DFT results

| formula | system | method | remark | result |
|---|---|---|---|---|
| isolated system of one neutral beryllium atom and one neutral calcium atom | lowest electronic state found, classical scattering by the repulsive part of the potential, by centre-of-mass energy | scalar-relativistic PBE0 | not checked against measurements | momentum-transfer cross section (at 100 eV) 1.94 Å²; momentum-transfer cross section (at 300 eV) 0.924 Å²; momentum-transfer cross section (at 1000 eV) 0.354 Å²; momentum-transfer cross section (at 3000 eV) 0.128 Å² |
| isolated system of one neutral barium atom and one neutral iridium atom | lowest electronic state found, classical scattering by the repulsive part of the potential, by centre-of-mass energy | scalar-relativistic MP2 | not checked against measurements; far from CCSD(T), as second order isn't enough | momentum-transfer cross section (at 100 eV) 5.55 Å²; momentum-transfer cross section (at 300 eV) 3.80 Å² |
| an isolated pair of neutral Sc and Zr atoms | lowest electronic state found, classical scattering by the repulsive part of the potential, by centre-of-mass energy | scalar-relativistic MP2 | not checked against measurements; far from CCSD(T), as second order isn't enough | momentum-transfer cross section (at 100 eV) 4.01 Å²; momentum-transfer cross section (at 300 eV) 2.47 Å²; momentum-transfer cross section (at 1000 eV) 1.30 Å² |
| isolated system of one neutral ruthenium atom and one neutral bismuth atom | lowest electronic state found, classical scattering by the repulsive part of the potential, by centre-of-mass energy | scalar-relativistic MP2 | not checked against measurements; less sure, as one determinant describes the pair poorly; far from CCSD(T), as second order isn't enough | momentum-transfer cross section (at 100 eV) 5.75 Å²; momentum-transfer cross section (at 300 eV) 3.77 Å² |
| an isolated pair of neutral I and Re atoms | lowest electronic state found, classical scattering by the repulsive part of the potential, by centre-of-mass energy | scalar-relativistic LDA | not checked against measurements | momentum-transfer cross section (at 100 eV) 5.74 Å²; momentum-transfer cross section (at 300 eV) 3.75 Å²; momentum-transfer cross section (at 1000 eV) 2.15 Å²; momentum-transfer cross section (at 3000 eV) 1.21 Å² |
| isolated system of one neutral oxygen atom and one neutral antimony atom | lowest electronic state found, classical scattering by the repulsive part of the potential, by centre-of-mass energy | scalar-relativistic PBE0 | not checked against measurements | momentum-transfer cross section (at 100 eV) 3.13 Å²; momentum-transfer cross section (at 300 eV) 1.84 Å²; momentum-transfer cross section (at 1000 eV) 0.902 Å²; momentum-transfer cross section (at 3000 eV) 0.410 Å² |
| isolated system of one neutral beryllium atom and one neutral xenon atom | lowest electronic state found, classical scattering by the repulsive part of the potential, by centre-of-mass energy | scalar-relativistic LDA | not checked against measurements | momentum-transfer cross section (at 100 eV) 2.87 Å²; momentum-transfer cross section (at 300 eV) 1.47 Å²; momentum-transfer cross section (at 1000 eV) 0.636 Å²; momentum-transfer cross section (at 3000 eV) 0.258 Å² |
| isolated system of one neutral hydrogen atom and one neutral chromium atom | lowest electronic state found, classical scattering by the repulsive part of the potential, by centre-of-mass energy | scalar-relativistic r2SCAN | not checked against measurements | momentum-transfer cross section (at 100 eV) 0.782 Å²; momentum-transfer cross section (at 300 eV) 0.355 Å²; momentum-transfer cross section (at 1000 eV) 0.117 Å²; momentum-transfer cross section (at 3000 eV) 0.0322 Å² |
| isolated system of one neutral arsenic atom and one neutral rhenium atom | lowest electronic state found, classical scattering by the repulsive part of the potential, by centre-of-mass energy | scalar-relativistic ωB97M-V | not checked against measurements | momentum-transfer cross section (at 100 eV) 4.73 Å²; momentum-transfer cross section (at 300 eV) 3.03 Å²; momentum-transfer cross section (at 1000 eV) 1.71 Å²; momentum-transfer cross section (at 3000 eV) 0.960 Å² |
| isolated system of one neutral hydrogen atom and one neutral nickel atom | lowest electronic state found, classical scattering by the repulsive part of the potential, by centre-of-mass energy | scalar-relativistic PBE0 | not checked against measurements | momentum-transfer cross section (at 100 eV) 0.714 Å²; momentum-transfer cross section (at 300 eV) 0.341 Å²; momentum-transfer cross section (at 1000 eV) 0.124 Å²; momentum-transfer cross section (at 3000 eV) 0.0368 Å² |
| isolated system of one neutral ruthenium atom and one neutral cadmium atom | lowest electronic state found, classical scattering by the repulsive part of the potential, by centre-of-mass energy | scalar-relativistic CCSD(T) | not checked against measurements | momentum-transfer cross section (at 100 eV) 5.11 Å²; momentum-transfer cross section (at 300 eV) 3.24 Å²; momentum-transfer cross section (at 1000 eV) 1.85 Å²; momentum-transfer cross section (at 3000 eV) 1.02 Å² |
| isolated system of one neutral cadmium atom and one neutral rhenium atom | lowest electronic state found, classical scattering by the repulsive part of the potential, by centre-of-mass energy | scalar-relativistic LDA | not checked against measurements | momentum-transfer cross section (at 100 eV) 5.34 Å²; momentum-transfer cross section (at 300 eV) 3.46 Å²; momentum-transfer cross section (at 1000 eV) 2.03 Å²; momentum-transfer cross section (at 3000 eV) 1.15 Å² |
| isolated system of one neutral carbon atom and one neutral lutetium atom | lowest electronic state found, classical scattering by the repulsive part of the potential, by centre-of-mass energy | scalar-relativistic MP2 | not checked against measurements; less sure, as one determinant describes the pair poorly | momentum-transfer cross section (at 100 eV) 2.52 Å²; momentum-transfer cross section (at 300 eV) 1.54 Å²; momentum-transfer cross section (at 1000 eV) 0.765 Å²; momentum-transfer cross section (at 3000 eV) 0.359 Å² |
| an isolated pair of neutral Al and Kr atoms | lowest electronic state found, classical scattering by the repulsive part of the potential, by centre-of-mass energy | scalar-relativistic CCSD(T) | not checked against measurements | momentum-transfer cross section (at 100 eV) 3.79 Å²; momentum-transfer cross section (at 300 eV) 2.05 Å²; momentum-transfer cross section (at 1000 eV) 1.00 Å²; momentum-transfer cross section (at 3000 eV) 0.457 Å² |
| isolated system of one neutral bromine atom and one neutral niobium atom | lowest electronic state found, classical scattering by the repulsive part of the potential, by centre-of-mass energy | scalar-relativistic LDA | not checked against measurements | momentum-transfer cross section (at 100 eV) 4.70 Å²; momentum-transfer cross section (at 300 eV) 2.93 Å²; momentum-transfer cross section (at 1000 eV) 1.54 Å²; momentum-transfer cross section (at 3000 eV) 0.819 Å² |
| isolated system of one neutral strontium atom and one neutral antimony atom | lowest electronic state found, classical scattering by the repulsive part of the potential, by centre-of-mass energy | scalar-relativistic ωB97M-V | not checked against measurements | momentum-transfer cross section (at 100 eV) 5.57 Å²; momentum-transfer cross section (at 300 eV) 3.39 Å²; momentum-transfer cross section (at 1000 eV) 1.86 Å²; momentum-transfer cross section (at 3000 eV) 0.978 Å² |
| isolated system of one neutral germanium atom and one neutral yttrium atom | lowest electronic state found, classical scattering by the repulsive part of the potential, by centre-of-mass energy | scalar-relativistic MP2 | not checked against measurements; less sure, as one determinant describes the pair poorly | momentum-transfer cross section (at 100 eV) 4.42 Å²; momentum-transfer cross section (at 300 eV) 2.68 Å²; momentum-transfer cross section (at 1000 eV) 1.44 Å²; momentum-transfer cross section (at 3000 eV) 0.767 Å² |
| isolated system of one neutral cadmium atom and one neutral iridium atom | lowest electronic state found, classical scattering by the repulsive part of the potential, by centre-of-mass energy | scalar-relativistic r2SCAN | not checked against measurements | momentum-transfer cross section (at 100 eV) 5.47 Å²; momentum-transfer cross section (at 300 eV) 3.58 Å²; momentum-transfer cross section (at 1000 eV) 2.08 Å²; momentum-transfer cross section (at 3000 eV) 1.18 Å² |
| isolated system of one neutral oxygen atom and one neutral molybdenum atom | lowest electronic state found, classical scattering by the repulsive part of the potential, by centre-of-mass energy | scalar-relativistic LDA | not checked against measurements | momentum-transfer cross section (at 100 eV) 2.45 Å²; momentum-transfer cross section (at 300 eV) 1.55 Å²; momentum-transfer cross section (at 1000 eV) 0.792 Å²; momentum-transfer cross section (at 3000 eV) 0.358 Å² |
| isolated system of one neutral lanthanum atom and one neutral osmium atom | lowest electronic state found, classical scattering by the repulsive part of the potential, by centre-of-mass energy | scalar-relativistic r2SCAN | not checked against measurements | momentum-transfer cross section (at 100 eV) 5.32 Å²; momentum-transfer cross section (at 300 eV) 3.69 Å²; momentum-transfer cross section (at 1000 eV) 2.21 Å²; momentum-transfer cross section (at 3000 eV) 1.25 Å² |
| isolated system of one neutral fluorine atom and one neutral strontium atom | lowest electronic state found, classical scattering by the repulsive part of the potential, by centre-of-mass energy | scalar-relativistic CCSD(T) | not checked against measurements | momentum-transfer cross section (at 100 eV) 2.78 Å²; momentum-transfer cross section (at 300 eV) 1.68 Å²; momentum-transfer cross section (at 1000 eV) 0.827 Å²; momentum-transfer cross section (at 3000 eV) 0.369 Å² |
| isolated system of one neutral sulfur atom and one neutral lead atom | lowest electronic state found, classical scattering by the repulsive part of the potential, by centre-of-mass energy | scalar-relativistic LDA | not checked against measurements | momentum-transfer cross section (at 100 eV) 4.41 Å²; momentum-transfer cross section (at 300 eV) 2.73 Å²; momentum-transfer cross section (at 1000 eV) 1.48 Å²; momentum-transfer cross section (at 3000 eV) 0.750 Å² |
| isolated system of one neutral scandium atom and one neutral bromine atom | lowest electronic state found, classical scattering by the repulsive part of the potential, by centre-of-mass energy | scalar-relativistic ωB97M-V | not checked against measurements | momentum-transfer cross section (at 100 eV) 4.15 Å²; momentum-transfer cross section (at 300 eV) 2.45 Å²; momentum-transfer cross section (at 1000 eV) 1.20 Å²; momentum-transfer cross section (at 3000 eV) 0.587 Å² |
| isolated system of one neutral molybdenum atom and one neutral rhenium atom | lowest electronic state found, classical scattering by the repulsive part of the potential, by centre-of-mass energy | scalar-relativistic r2SCAN | not checked against measurements | momentum-transfer cross section (at 100 eV) 4.67 Å²; momentum-transfer cross section (at 300 eV) 3.21 Å²; momentum-transfer cross section (at 1000 eV) 1.93 Å²; momentum-transfer cross section (at 3000 eV) 1.08 Å² |
| isolated system of one neutral silicon atom and one neutral copper atom | lowest electronic state found, classical scattering by the repulsive part of the potential, by centre-of-mass energy | scalar-relativistic MP2 | not checked against measurements | momentum-transfer cross section (at 100 eV) 2.85 Å²; momentum-transfer cross section (at 300 eV) 1.75 Å²; momentum-transfer cross section (at 1000 eV) 0.880 Å²; momentum-transfer cross section (at 3000 eV) 0.409 Å² |
| an isolated pair of neutral Na and Tc atoms | lowest electronic state found, classical scattering by the repulsive part of the potential, by centre-of-mass energy | scalar-relativistic PBE0 | not checked against measurements | momentum-transfer cross section (at 100 eV) 3.42 Å²; momentum-transfer cross section (at 300 eV) 1.94 Å²; momentum-transfer cross section (at 1000 eV) 0.959 Å²; momentum-transfer cross section (at 3000 eV) 0.452 Å² |
| isolated system of one neutral magnesium atom and one neutral indium atom | lowest electronic state found, classical scattering by the repulsive part of the potential, by centre-of-mass energy | scalar-relativistic ωB97M-V | not checked against measurements | momentum-transfer cross section (at 100 eV) 3.73 Å²; momentum-transfer cross section (at 300 eV) 2.25 Å²; momentum-transfer cross section (at 1000 eV) 1.10 Å²; momentum-transfer cross section (at 3000 eV) 0.524 Å² |
| isolated system of one neutral vanadium atom and one neutral arsenic atom | lowest electronic state found, classical scattering by the repulsive part of the potential, by centre-of-mass energy | scalar-relativistic MP2 | not checked against measurements | momentum-transfer cross section (at 100 eV) 3.75 Å²; momentum-transfer cross section (at 300 eV) 2.29 Å²; momentum-transfer cross section (at 1000 eV) 1.15 Å²; momentum-transfer cross section (at 3000 eV) 0.583 Å² |
| isolated system of one neutral beryllium atom and one neutral krypton atom | lowest electronic state found, classical scattering by the repulsive part of the potential, by centre-of-mass energy | scalar-relativistic ωB97M-V | not checked against measurements | momentum-transfer cross section (at 100 eV) 2.37 Å²; momentum-transfer cross section (at 300 eV) 1.17 Å²; momentum-transfer cross section (at 1000 eV) 0.495 Å²; momentum-transfer cross section (at 3000 eV) 0.187 Å² |
| isolated system of one neutral tellurium atom and one neutral iodine atom | lowest electronic state found, classical scattering by the repulsive part of the potential, by centre-of-mass energy | scalar-relativistic r2SCAN | not checked against measurements | momentum-transfer cross section (at 100 eV) 6.14 Å²; momentum-transfer cross section (at 300 eV) 3.86 Å²; momentum-transfer cross section (at 1000 eV) 2.16 Å²; momentum-transfer cross section (at 3000 eV) 1.15 Å² |
| an isolated pair of neutral Co and Tl atoms | lowest electronic state found, classical scattering by the repulsive part of the potential, by centre-of-mass energy | scalar-relativistic r2SCAN | not checked against measurements | momentum-transfer cross section (at 100 eV) 4.70 Å²; momentum-transfer cross section (at 300 eV) 2.97 Å²; momentum-transfer cross section (at 1000 eV) 1.66 Å²; momentum-transfer cross section (at 3000 eV) 0.922 Å² |
| an isolated pair of neutral N and Ne atoms | lowest electronic state found, classical scattering by the repulsive part of the potential, by centre-of-mass energy | scalar-relativistic ωB97M-V | not checked against measurements | momentum-transfer cross section (at 100 eV) 1.43 Å²; momentum-transfer cross section (at 300 eV) 0.767 Å²; momentum-transfer cross section (at 1000 eV) 0.323 Å²; momentum-transfer cross section (at 3000 eV) 0.111 Å² |